DFT results

We ran r²SCAN on As at the Σ19 (116)[1-10] symmetric tilt grain boundary in bcc Mo (one solute atom per 0.61 nm²) (remark: only its sign was checked against measurements) and found that its Rice-Wang embrittlement energy per solute atom, signed negative for embrittlers and positive for cohesion enhancers, solute at its lowest-energy site on either fracture surface is -1.56 eV and its solute-induced change in work of separation, with the solute at its most stable site on either fracture surface is -0.41 J/m2.
We ran RPBE on titanium segregated at the Ru(0001)∥O-terminated α-quartz SiO$_{2}$(0001) coincidence interface (areal solute density 1/0.82 nm⁻², commensurate 13:4 surface cells, θ = 13.9°, ε(SiO$_{2}$) = -0.9%, -0.9%) (remark: the same calculation in r2SCAN missed its lab check; an idealized interface, with no sites tried inside the SiO2; the fracture surfaces are metastable; the bare oxygen-rich face may have a lower form) and found that its effect of solute on work of separation, per solute atom, Rice-Wang (positive = cohesion-enhancing, negative = embrittling), Ru-side fracture surface carrying the solute is 2.40 eV.
We ran PBEsol on B segregated to the coincidence interface between Ir(111) and TiN(001) (areal solute density 1/1.02 nm⁻², commensurate 16:11 surface cells, θ = 4.3°, ε(TiN) = 3.6%, 0.3%) (remark: the same calculation in r2SCAN missed its lab check; an idealized interface, with no sites tried inside the TiN) and found that its change in Griffith work of interfacial separation per solute atom (Rice-Wang, negative if embrittling), solute on the TiN fracture surface is 3.45 eV.
We ran RPBE on Au at the Cu Σ11 (113) symmetric tilt GB with [1$\bar{1}$0] tilt axis (fcc) (one solute per 0.85 nm² of boundary area) (remark: only its sign in r2SCAN was checked against measurements) and found that its Rice-Wang embrittlement energy per solute atom, signed negative for embrittlers and positive for cohesion enhancers, solute at its lowest-energy site on either fracture surface is -0.35 eV.
When Cl at the Σ11 (113)[1$\bar{1}$0] STGB in bcc W (one solute per 1.00 nm² of boundary area) is calculated with RPBE (remark: only its sign in r2SCAN was checked against measurements), the Rice-Wang embrittlement energy per solute atom, signed negative for embrittlers and positive for cohesion enhancers, solute at its lowest-energy site on either fracture surface is -4.69 eV.
We ran r²SCAN on interstitial O at the Σ5 (210)[001] symmetric tilt grain boundary in rock-salt TiN (one solute per 0.80 nm² of boundary area) (remark: not checked against measurements) and found that its Rice-Wang embrittlement energy per solute atom, signed negative for embrittlers and positive for cohesion enhancers, solute at its lowest-energy site on either fracture surface is -1.09 eV, its solute-induced change in work of separation, with the solute at its most stable site on either fracture surface is -0.22 J/m2 and its E$_{seg}$^FS (interstitial in bulk TiN → lowest-energy site on either fracture surface, negative = bound) is -6.52 eV.
When Mn substituting for Mo at the coincidence interface of tetragonal MoSi2(110) with β-Si3N4(0001) (one solute atom per 0.53 nm², matched at 3:1 surface cells, rotated by 29.9°, Si3N4 strained by 3.1% and 2.8%) is calculated with PBEsol (remark: the same calculation in r2SCAN missed its lab check; an idealized interface, with no sites tried inside the Si3N4; the fracture surfaces are metastable; includes a transfer of charge that parted faces wouldn't have), the change in Griffith work of interfacial separation per solute atom (Rice-Wang, negative if embrittling), solute on the Si$_{3}$N$_{4}$ fracture surface is 2.51 eV.
We ran r²SCAN on copper at the coincidence-lattice interface of rhodium (111) with the nitrogen-terminated (0001) face of WC-type TaN (areal solute density 1/1.00 nm⁻², commensurate 16:13 surface cells, θ = 13.9°, ε(TaN) = 1.5%, 1.5%) (remark: this method missed its lab check; an idealized interface, with no sites tried inside the TaN; the host has moments that may be an artifact; the fracture surfaces are metastable) and found that its effect of solute on work of separation, per solute atom, Rice-Wang (positive = cohesion-enhancing, negative = embrittling), Rh-side fracture surface carrying the solute is 0.17 eV and its change in work of separation per unit area (solute on the Rh fracture surface) is 0.03 J/m2.
We ran r²SCAN on Pd impurity at the (11$\bar{2}$1) symmetric tilt boundary with [1$\bar{1}$00] tilt axis in hexagonal close-packed Ru (one solute per 0.84 nm² of boundary area) (remark: only its sign was checked against measurements; the host has moments that may be an artifact) and found that its effect of solute on work of separation, per solute atom, Rice-Wang (positive = cohesion-enhancing, negative = embrittling), without solute rearrangement to other surface sites is -1.12 eV and its ΔW$_{sep}$ (solute at its as-cleaved surface site) is -0.21 J/m2.
We ran PBEsol on interstitial H at the coincidence interface of C54 TiSi2(001) with N-terminated wurtzite AlN(000-1) (one solute in every 0.79 nm², 4:9 surface cells coincident, 0.1° twist, AlN lattice strained by 2.5% and 1.9%, axes ordered from a (shortest) to c (longest)) (remark: the same calculation in r2SCAN missed its lab check; an idealized interface, with no sites tried inside the AlN; on the faces it's nearly two separate defects; the conductor would break within itself first; the fracture surfaces are metastable) and found that its change in Griffith work of interfacial separation per solute atom (Rice-Wang, negative if embrittling), solute on the TiSi$_{2}$ fracture surface is -0.79 eV.
We ran RPBE on interfacial Ca in the Cu(111)/N-TiN(111) coincidence interface (N-terminated TiN) (areal solute density 1/0.66 nm⁻², commensurate 4:3 surface cells, θ = 30°, ε(TiN) = -2.4%, -2.4%) (remark: the same calculation in r2SCAN missed its lab check; an idealized interface, with no sites tried inside the TiN; may depend strongly on the coverage; the two sides sheared, so it depends on the coverage) and found that its change in Griffith work of interfacial separation per solute atom (Rice-Wang, negative if embrittling), solute on the TiN fracture surface is -2.65 eV.
When Co substituting for Al at the Σ5 (310)[001] symmetric tilt grain boundary in IrAl with the CsCl structure (one solute per 0.85 nm² of boundary area) is calculated with r²SCAN (remark: not checked against measurements), the Rice-Wang embrittlement energy per solute atom, signed negative for embrittlers and positive for cohesion enhancers, solute at its lowest-energy site on either fracture surface is 0.57 eV, the solute-induced change in work of separation, with the solute at its most stable site on either fracture surface is 0.11 J/m2 and the free-surface segregation energy ΔE$_{seg}$^FS in IrAl, relative to the solute on a substitutional bulk site, for the most stable site on either fracture surface (negative = segregation favored) is 0.49 eV.
We ran RPBE on Si at the coincidence interface of Ru(0001) with TiN(001) (one solute atom per 1.01 nm², matched at 16:11 surface cells, rotated by 4.3°, TiN strained by 3.1% and -0.2%) (remark: the same calculation in r2SCAN missed its lab check; an idealized interface, with no sites tried inside the TiN) and found that its change in Griffith work of interfacial separation per solute atom (Rice-Wang, negative if embrittling), solute on the TiN fracture surface is 2.35 eV.
We ran PBEsol on Ti substituting for Al at the Σ5 (210)[001] symmetric tilt grain boundary in CsCl-type NiAl (one solute atom per 0.73 nm²) (remark: not checked against measurements) and found that its effect of solute on work of separation, per solute atom, Rice-Wang (positive = cohesion-enhancing, negative = embrittling), without solute rearrangement to other surface sites is 0.60 eV.
We ran RPBE on the Ru(0001)/β-Si$_{3}$N$_{4}$(0001) CSL heterointerface containing F (areal solute density 1/1.58 nm⁻², commensurate 25:3 surface cells, θ = 30°, ε(Si$_{3}$N$_{4}$) = 2.6%, 2.6%) (remark: the same calculation in r2SCAN missed its lab check; an idealized interface, with no sites tried inside the Si3N4; the fracture surfaces are metastable) and found that its effect of solute on work of separation, per solute atom, Rice-Wang (positive = cohesion-enhancing, negative = embrittling), Ru-side fracture surface carrying the solute is -0.92 eV.
We ran RPBE on Pd at the coincidence-site interface formed by joining Cu(111) to Ti(0001) (1 solute per 0.66 nm², 4:3 surface unit cell match, twist angle 30°, Ti strain -0.6% and -0.6%) (remark: the same calculation in r2SCAN missed its lab check; an idealized interface, with no sites tried inside the Ti; the conductor would break within itself first) and found that its effect of solute on work of separation, per solute atom, Rice-Wang (positive = cohesion-enhancing, negative = embrittling), Cu-side fracture surface carrying the solute is 0.23 eV.
We ran RPBE on germanium at the coincidence-lattice interface of molybdenum (110) with the tantalum-terminated (0001) face of WC-type TaN (areal solute density 1/1.05 nm⁻², commensurate 15:14 surface cells, θ = 0.4°, ε(TaN) = 1.4%, -0.7%) (remark: the same calculation in r2SCAN missed its lab check; an idealized interface, with no sites tried inside the TaN) and found that its effect of solute on work of separation, per solute atom, Rice-Wang (positive = cohesion-enhancing, negative = embrittling), Mo-side fracture surface carrying the solute is -1.18 eV.
When the C54 TiSi$_{2}$(001)/3C-SiC(111) (Si-terminated) coincidence interface with Al at a substitutional Ti site (one solute in every 0.59 nm², 3:7 surface cells coincident, 10.7° twist, SiC lattice strained by 1.6% and 1%, axes ordered from a (shortest) to c (longest)) is calculated with r²SCAN (remark: this method missed its lab check; an idealized interface, with no sites tried inside the SiC; includes a transfer of charge that parted faces wouldn't have), the change in Griffith work of interfacial separation per solute atom (Rice-Wang, negative if embrittling), solute on the SiC fracture surface is -1.33 eV and the change in work of separation per unit area, solute on the SiC fracture surface is -0.36 J/m2.
When Ru at a Si site of the [001] Σ5 (310) symmetric tilt grain boundary in C1 (CaF2-type) NiSi$_{2}$ (one solute per 0.92 nm² of boundary area) is calculated with RPBE (remark: not checked against measurements; may depend strongly on the coverage; the fracture surfaces are metastable; the cut leaves faces that lie above the crystal's plain ones), the effect of solute on work of separation, per solute atom, Rice-Wang (positive = cohesion-enhancing, negative = embrittling), without solute rearrangement to other surface sites is 1.03 eV.
When B substituting for Si at the coincidence interface of Si-terminated CoSi2(111) with N-terminated wurtzite AlN(000-1) (one solute atom per 1.10 nm², matched at 9:13 surface cells, rotated by 13.9°, AlN strained by 0.7% and 0.7%) is calculated with RPBE (remark: the same calculation in r2SCAN missed its lab check; an idealized interface, with no sites tried inside the AlN; the conductor would break within itself first), the change in Griffith work of interfacial separation per solute atom (Rice-Wang, negative if embrittling), solute on the CoSi$_{2}$ fracture surface is 0.88 eV.
We ran r²SCAN on Mn substituting for Al at the coincidence interface of IrAl(110) with Ta-terminated WC-type TaN(0001) (one solute atom per 1.14 nm², matched at 9:16 surface cells, rotated by 5.9°, TaN strained by -0.4% and -4.2%) (remark: this method missed its lab check; an idealized interface, with no sites tried inside the TaN; the host has moments that may be an artifact; the conductor would break within itself first) and found that its change in Griffith work of interfacial separation per solute atom (Rice-Wang, negative if embrittling), solute on the TaN fracture surface is 2.81 eV and its change in work of separation per unit area, solute on the TaN fracture surface is 0.39 J/m2.